Simulation summary

| formula | symmetry | case | functional | remark | substitution energy [eV] |
|---|---|---|---|---|---|
| C4GeSi3Sn2 | #156 | B atom occupying a C lattice site (B_C) (next to 3 Si and 1 Sn), 1-in-16 replacement | MACE-MPA-0 (machine-learned potential) | - | -0.47 |
| Si3GeC4 | P-43m | Li substituting for Ge, 1 in 4 | r2SCAN+rVV10 | doubtful: it includes the strain energy of another functional's geometry | 4.06 |